DFT results

Within r²SCAN, a neutral vacancy on the Pt sublattice (V_Pt) (site 3 of 3) in orthorhombic AlLa₂Pt₄Si₃ [No. 21] (30 atoms/cell) is found to have a DOS within ~0.4 eV of EF of 0.521 states/eV per atom. tetragonal Au₄HfV [No. 123] was studied in HSE06, where its magnetic moment per atom equals 0.35 μB per atom.